First-principles data

## a-InGaZnO<sub>4</sub> cooled at a rate of 3 × 10¹² K/s, O atom (neighbours Ga at 1.89 Å (which has 4 O), Zn at 1.96 Å (4 O), Zn at 2.02 Å (4 O), Ga at 2.09 Å (3 O); 3.23 Å from the defect) at an O vacancy holding one H (charge -1; as H on metal; the missing O was bonded to 2 Ga and 1 Zn; nearest metals Ga at 1.6 Å, Zn at 1.7 Å, Ga at 2.1 Å, Ga at 3.1 Å and Zn at 3.5 Å)
LAK on r²SCAN geometries results
remark: such values missed their lab check; a learned potential made the glass; it may ionize in a larger cell; metals trap two of the electrons, and in HSE06 such forms are almost never as stable as charge +1; the sign means little, as η is near 1
quadrupole coupling C_Q of ¹⁷O: 2.77 MHz
field-gradient asymmetry η: 0.95